We ran r2SCAN+rVV10 on C28H32CdN2O4P2S4 (P-1, #2) and found that its elastic constant C44 is 8.3 GPa, its elastic constant C55 is 7.4 GPa, its elastic constant C66 is 4.5 GPa, its elastic constant C14 is -2.2 GPa, its elastic constant C15 is 6.3 GPa and its elastic constant C16 is 0.0 GPa.
When As2AuSn4 (P-1, #2) is calculated with r2SCAN+rVV10, the elastic constant C45 is 0.4 GPa, the elastic constant C46 is -4.1 GPa and the elastic constant C56 is -1.2 GPa.
We ran r²SCAN on CoMg2Sn2 (P2_1/m, #11) and found that its elastic constant C11 is 127 GPa, its elastic constant C12 is 34.8 GPa, its elastic constant C13 is 24.0 GPa, its elastic constant C22 is 112 GPa, its elastic constant C23 is 30.2 GPa and its elastic constant C33 is 104 GPa.
We ran r²SCAN on Ba3Ca4Ag4 (Immm) and found that its elastic constant C11 is 28.2 GPa, its elastic constant C12 is 18.2 GPa, its elastic constant C13 is 21.2 GPa, its elastic constant C22 is 32.8 GPa, its elastic constant C23 is 17.3 GPa and its elastic constant C33 is 32.7 GPa.